Within PBEsol, InN (indium mononitride) (P63mc) (WZ, (0001)[1-100] shear loading, other σij = 0) is found to have a shear component of the Cauchy stress at an imposed shear strain of 21% of 8.28 GPa, a shear component of the Cauchy stress at an imposed shear strain of 24.5% of 9.06 GPa, a shear component of the Cauchy stress at an imposed shear strain of 28% of 9.63 GPa, a shear component of the Cauchy stress at an imposed shear strain of 31.5% of 9.97 GPa, a shear component of the Cauchy stress at an imposed shear strain of 35% of 9.99 GPa and a shear component of the Cauchy stress at an imposed shear strain of 36.8% of 9.88 GPa.
A nearest-neighbor Zn_Al–H_i pair in 2H-aluminium nitride (charge -1, spin 1/2, about Cs symmetry, nucleus: N with 4 Al at 1.88 to 1.91 Å, 2.33 Å from the atom with the most spin) was studied in HSE06 (remark: this charge is never the stable one), where its ¹⁴N HFC principal value Aii (lowest in magnitude) equals 5.67 MHz, its ¹⁴N A-tensor eigenvalue of intermediate magnitude equals 5.73 MHz, its ¹⁴N HFC tensor principal value of greatest magnitude equals 14.5 MHz and its core-polarization contribution to the ¹⁴N isotropic hyperfine coupling constant equals -2.58 MHz.